DFT results

Within r2SCAN with HSE06 band edges, interstitial Ti in zinc-blende AlAs (F-43m) (remark: a lower state may be missing) is found to have a zero-phonon transition energy for electron capture by the q = +2 defect of 1.44 eV, a reorganisation energy λ for electron capture by a centre of charge +2 of 0.14 eV, a mean energy of the phonons coupled to electron capture by a center of charge +2 of 41 meV, a lower bound on the Huang–Rhys factor S for electron capture in charge state +2 of 3.5, a classical barrier for nonradiative electron capture in the +2 charge state of 2.91 eV and a PL FWHM (300 K, electron capture, initial charge +2) of 0.22 eV. Within HSE, Pd_Si in 4H-SiC (site 2b, first coordination shell 4 × C, average site–C distance 1.89 Å) is found to have a zero-phonon transition energy for electron capture by the q = 0 defect of 1.66 eV, a reorganisation energy λ for electron capture by a centre of charge 0 of 0.29 eV, a mean energy of the phonons coupled to electron capture by a center of charge 0 of 84 meV, a lower bound on the Huang–Rhys factor S for electron capture in charge state 0 of 3.4, a classical barrier for nonradiative electron capture in the 0 charge state of 1.63 eV and an emission peak energy for radiative electron capture in charge state 0 of 1.37 eV. Within HSE, Si_Mo in 3R-MoS2 (R3m, rhombohedral) is found to have a zero-phonon transition energy for electron capture by the q = -1 defect of 0.74 eV, a reorganisation energy λ for electron capture by a centre of charge -1 of 0.07 eV, an emission peak energy for radiative electron capture in charge state -1 of 0.67 eV and a PL FWHM (300 K, electron capture, initial charge -1) of 0.14 eV. As_O in zircon-type HfSiO4 was studied in r2SCAN with HSE06 band edges (remark: this method missed its lab check on levels), where its zero-phonon energy for hole capture at a centre of charge -1 equals 4.31 eV, its relaxation energy for hole capture in charge state -1 equals 1.04 eV, its average phonon energy for hole capture in charge state -1 equals 61 meV, its lower-bound estimate of the Huang–Rhys parameter S for hole trapping in charge state -1 equals 16.9, its ΔE_b (classical, nonradiative hole capture, q = -1) equals 2.58 eV and its emission FWHM at 300 K for hole capture in charge state -1 equals 0.65 eV. Within r2SCAN with HSE06 band edges, Cr_i in corundum-type Ga2O3 (remark: a lower state may be missing; an unsure finite-size correction) is found to have a zero-phonon energy for hole capture at a centre of charge +2 of 3.70 eV, a relaxation energy for hole capture in charge state +2 of 1.12 eV, an average phonon energy for hole capture in charge state +2 of 63 meV, a lower-bound estimate of the Huang–Rhys parameter S for hole trapping in charge state +2 of 17.8, a ΔE_b (classical, nonradiative hole capture, q = +2) of 1.49 eV and an emission FWHM at 300 K for hole capture in charge state +2 of 0.68 eV. Within HSE, Cu_Be in wurtzite BeO (remark: this method missed its lab check on levels) is found to have a zero-phonon transition energy for electron capture by the q = 0 defect of 5.40 eV, a reorganisation energy λ for electron capture by a centre of charge 0 of 1.05 eV, a mean energy of the phonons coupled to electron capture by a center of charge 0 of 110 meV, a lower bound on the Huang–Rhys factor S for electron capture in charge state 0 of 9.6, a classical barrier for nonradiative electron capture in the 0 charge state of 4.51 eV and an emission peak energy for radiative electron capture in charge state 0 of 4.35 eV. Ta_Si in alpha-Si3N4 (P31c, trigonal) (Wyckoff 6c, CN = 4 (N), d_avg = 1.74 Å) was studied in HSE (remark: this method missed its lab check on levels), where its zero-phonon energy for hole capture at a centre of charge 0 equals 3.45 eV, its relaxation energy for hole capture in charge state 0 equals 0.67 eV, its average phonon energy for hole capture in charge state 0 equals 112 meV, its lower-bound estimate of the Huang–Rhys parameter S for hole trapping in charge state 0 equals 5.9, its ΔE_b (classical, nonradiative hole capture, q = 0) equals 2.90 eV and its luminescence peak if a centre of charge 0 captures a hole radiatively equals 2.78 eV. Within HSE, interstitial Ta in rutile TiO2 (P42/mnm) (remark: a lower state may be missing; a less sure level; an unsure finite-size correction; the guest may have taken a host atom's site; this method missed its lab check on levels) is found to have a zero-phonon energy for hole capture at a centre of charge +4 of 3.12 eV, a relaxation energy for hole capture in charge state +4 of 0.86 eV, an average phonon energy for hole capture in charge state +4 of 80 meV, a lower-bound estimate of the Huang–Rhys parameter S for hole trapping in charge state +4 of 10.8, a ΔE_b (classical, nonradiative hole capture, q = +4) of 1.48 eV and a luminescence peak if a centre of charge +4 captures a hole radiatively of 2.26 eV. Within HSE, Sb_Al in ordered In0.75Al0.25As (P-43m, cubic) (alloy with ordered site occupancies) is found to have a zero-phonon energy for hole capture at a centre of charge +1 of 0.71 eV, a relaxation energy for hole capture in charge state +1 of 0.22 eV, an average phonon energy for hole capture in charge state +1 of 22 meV, a lower-bound estimate of the Huang–Rhys parameter S for hole trapping in charge state +1 of 10.0, a ΔE_b (classical, nonradiative hole capture, q = +1) of 0.28 eV and a luminescence peak if a centre of charge +1 captures a hole radiatively of 0.49 eV. Br on C's site in C (Fd-3m) was studied in DD-RSH-CAM, where its zero-phonon energy for hole capture at a centre of charge 0 equals 3.20 eV, its relaxation energy for hole capture in charge state 0 equals 0.59 eV, its average phonon energy for hole capture in charge state 0 equals 77 meV, its lower-bound estimate of the Huang–Rhys parameter S for hole trapping in charge state 0 equals 7.7, its ΔE_b (classical, nonradiative hole capture, q = 0) equals 2.86 eV and its luminescence peak if a centre of charge 0 captures a hole radiatively equals 2.61 eV. O_Te in sphalerite ZnTe was studied in r2SCAN+rVV10 with HSE06 band edges (remark: a charge may not be stable), where its zero-phonon energy for hole capture at a centre of charge -1 equals 1.73 eV, its relaxation energy for hole capture in charge state -1 equals 0.23 eV, its average phonon energy for hole capture in charge state -1 equals 15 meV, its ΔE_b (classical, nonradiative hole capture, q = -1) equals 2.49 eV and its emission FWHM at 300 K for hole capture in charge state -1 equals 0.26 eV. Within DD-RSH-CAM, Sb_Se in cristobalite-like GeSe2 (I-42d, tetragonal) (remark: this method missed its lab check on levels) is found to have a zero-phonon energy for hole capture at a centre of charge -1 of 1.89 eV, a relaxation energy for hole capture in charge state -1 of 0.23 eV, an average phonon energy for hole capture in charge state -1 of 26 meV, a lower-bound estimate of the Huang–Rhys parameter S for hole trapping in charge state -1 of 9.0, a ΔE_b (classical, nonradiative hole capture, q = -1) of 2.95 eV and a luminescence peak if a centre of charge -1 captures a hole radiatively of 1.66 eV. Si on O's site in HfZrO4 (P-1) (an ordered alloy, on the 2i site with 1 Hf + 2 Zr + 1 O neighbours at a mean 2.20 Å) was studied in r2SCAN with HSE06 band edges, where its zero-phonon energy for hole capture at a centre of charge 0 equals 4.12 eV, its relaxation energy for hole capture in charge state 0 equals 0.93 eV, its average phonon energy for hole capture in charge state 0 equals 57 meV, its lower-bound estimate of the Huang–Rhys parameter S for hole trapping in charge state 0 equals 16.3, its ΔE_b (classical, nonradiative hole capture, q = 0) equals 2.74 eV and its emission FWHM at 300 K for hole capture in charge state 0 equals 0.61 eV. Au_i in 2H-WS2 was studied in DD-RSH-CAM (remark: a lower state may be missing; a charge may not be stable; this method missed its lab check on levels), where its zero-phonon energy for hole capture at a centre of charge 0 equals 1.23 eV, its relaxation energy for hole capture in charge state 0 equals 0.14 eV, its luminescence peak if a centre of charge 0 captures a hole radiatively equals 1.08 eV and its emission FWHM at 300 K for hole capture in charge state 0 equals 0.21 eV. La_B in BN (F-43m, cubic) was studied in DD-RSH-CAM (remark: not converged with the cell's size), where its zero-phonon transition energy for electron capture by the q = +1 defect equals 5.38 eV, its reorganisation energy λ for electron capture by a centre of charge +1 equals 0.71 eV, its mean energy of the phonons coupled to electron capture by a center of charge +1 equals 87 meV, its lower bound on the Huang–Rhys factor S for electron capture in charge state +1 equals 8.1, its classical barrier for nonradiative electron capture in the +1 charge state equals 7.73 eV and its emission peak energy for radiative electron capture in charge state +1 equals 4.67 eV. Within r2SCAN with HSE06 band edges, Hf_Ca in fluorite CaF2 is found to have a zero-phonon energy for hole capture at a centre of charge +1 of 6.98 eV, a relaxation energy for hole capture in charge state +1 of 1.64 eV, an average phonon energy for hole capture in charge state +1 of 55 meV, a lower-bound estimate of the Huang–Rhys parameter S for hole trapping in charge state +1 of 29.6, a ΔE_b (classical, nonradiative hole capture, q = +1) of 4.35 eV and an emission FWHM at 300 K for hole capture in charge state +1 of 0.80 eV. Within HSE, Ni_Al in YAG (Y3Al5O12) (at the 16a Wyckoff position with 6 O nearest neighbours, average distance 1.92 Å) (remark: this method missed its lab check on levels) is found to have a zero-phonon transition energy for electron capture by the q = 0 defect of 4.20 eV, a reorganisation energy λ for electron capture by a centre of charge 0 of 1.42 eV, a mean energy of the phonons coupled to electron capture by a center of charge 0 of 78 meV, a lower bound on the Huang–Rhys factor S for electron capture in charge state 0 of 18.2, a classical barrier for nonradiative electron capture in the 0 charge state of 1.35 eV and an emission peak energy for radiative electron capture in charge state 0 of 2.77 eV. Within HSE, Na_i in monoclinic HfO2 (remark: a lower state may be missing; the carriers may be the host's own; this method missed its lab check on levels) is found to have a zero-phonon energy for hole capture at a centre of charge 0 of 5.42 eV, a relaxation energy for hole capture in charge state 0 of 0.94 eV, an average phonon energy for hole capture in charge state 0 of 65 meV, a lower-bound estimate of the Huang–Rhys parameter S for hole trapping in charge state 0 of 14.5, a ΔE_b (classical, nonradiative hole capture, q = 0) of 5.34 eV and a luminescence peak if a centre of charge 0 captures a hole radiatively of 4.48 eV. Ru on Ti's site in cubic SrTiO3 (Pm-3m) was studied in r2SCAN with HSE06 band edges (remark: a charge may not be stable), where its zero-phonon energy for hole capture at a centre of charge 0 equals 2.21 eV, its relaxation energy for hole capture in charge state 0 equals 0.80 eV, its average phonon energy for hole capture in charge state 0 equals 86 meV, its lower-bound estimate of the Huang–Rhys parameter S for hole trapping in charge state 0 equals 9.3, its ΔE_b (classical, nonradiative hole capture, q = 0) equals 0.62 eV and its emission FWHM at 300 K for hole capture in charge state 0 equals 0.64 eV. Within r2SCAN with HSE06 band edges, W_Ta in B-Ta2O5 (C2/c, monoclinic) is found to have a zero-phonon energy for hole capture at a centre of charge 0 of 3.64 eV, a relaxation energy for hole capture in charge state 0 of 0.82 eV, an average phonon energy for hole capture in charge state 0 of 89 meV, a lower-bound estimate of the Huang–Rhys parameter S for hole trapping in charge state 0 of 9.1, a ΔE_b (classical, nonradiative hole capture, q = 0) of 2.43 eV and an emission FWHM at 300 K for hole capture in charge state 0 of 0.66 eV. Pb on Si's site in Si2ON2 (Cmc21) was studied in r2SCAN with HSE06 band edges, where its zero-phonon energy for hole capture at a centre of charge -2 equals 3.69 eV, its relaxation energy for hole capture in charge state -2 equals 1.66 eV, its average phonon energy for hole capture in charge state -2 equals 39 meV, its ΔE_b (classical, nonradiative hole capture, q = -2) equals 0.62 eV and its emission FWHM at 300 K for hole capture in charge state -2 equals 0.75 eV. Within DD-RSH-CAM, Li_Al in α-Al2O3 is found to have a zero-phonon transition energy for electron capture by the q = -1 defect of 7.08 eV, a reorganisation energy λ for electron capture by a centre of charge -1 of 1.68 eV, a mean energy of the phonons coupled to electron capture by a center of charge -1 of 76 meV, a lower bound on the Huang–Rhys factor S for electron capture in charge state -1 of 22.0, a classical barrier for nonradiative electron capture in the -1 charge state of 4.35 eV and an emission peak energy for radiative electron capture in charge state -1 of 5.40 eV. Ga_Y in YAl3N4 (yttrium aluminum nitride) (Cm, monoclinic) (alloy with ordered site occupancies) was studied in HSE (remark: a charge may not be stable), where its zero-phonon transition energy for electron capture by the q = +1 defect equals 3.44 eV, its reorganisation energy λ for electron capture by a centre of charge +1 equals 0.87 eV, its mean energy of the phonons coupled to electron capture by a center of charge +1 equals 68 meV, its lower bound on the Huang–Rhys factor S for electron capture in charge state +1 equals 12.9, its classical barrier for nonradiative electron capture in the +1 charge state equals 1.90 eV and its emission peak energy for radiative electron capture in charge state +1 equals 2.57 eV. Within HSE, Sb_Ga in hexagonal GaN (remark: a charge may not be stable) is found to have a zero-phonon energy for hole capture at a centre of charge +1 of 2.65 eV, a relaxation energy for hole capture in charge state +1 of 0.76 eV, an average phonon energy for hole capture in charge state +1 of 76 meV, a lower-bound estimate of the Huang–Rhys parameter S for hole trapping in charge state +1 of 10.0, a ΔE_b (classical, nonradiative hole capture, q = +1) of 1.17 eV and a luminescence peak if a centre of charge +1 captures a hole radiatively of 1.89 eV.